First-principles data

According to LAK with a full core hole on r2SCAN geometries, an O atom (neighbours Ga at 1.84 Å (which has 4 O), Ga at 1.84 Å (4 O), Zn at 1.99 Å (4 O)) in amorphous oxide with a metal composition of In:Ga:Zn = 4:2:3 (defect-free, quenched sample 3, 1 eV broadening, energy scale calibrated to ZnO's measured peak) (remark: such values missed their lab check; a learned potential made the glass) has a leading-edge position of the O K-edge XAS at σ$_{abs}$ = 0.25 Mb of 532.72 eV, an O K-edge XAS intensity-weighted average energy (IWAE, 528–548 eV) of 538.58 eV, an O K-edge XANES peak energy (peak 1 of 2) of 536.0 eV and an O K-edge NEXAFS peak energy (2nd peak out of 2) of 543.5 eV.